DFT results

compound; symmetry; method; remark; result
La3Si2O8F; C2/c; r²SCAN; -; calculated E_g (direct) 5.27 eV
Rb3Nb2Br9; P63/mmc; HSE06; -; calculated E_g (direct) 1.19 eV
AlMnCoO4; P4_122; HSE06; -; calculated E_g (direct) 3.28 eV
ThK2Se3; C2/m; r²SCAN+rVV10; -; "calculated E_g (direct) 3.03 eV; calculated E_gap with SO coupling 2.92 eV"
VScCl6; C2/c; HSE06; -; calculated E_g (direct) 2.97 eV
InPdAgO4; Imma; HSE06; -; "calculated E_g (direct) 1.54 eV; calculated E_gap with SO coupling 1.34 eV"
CrBa2RbBr8; P2/m; HSE06; -; calculated E_g (direct) 3.03 eV
DyTbNBrCl2; C2/m; r²SCAN+rVV10; 4f levels left out; calculated E_g (direct) 2.75 eV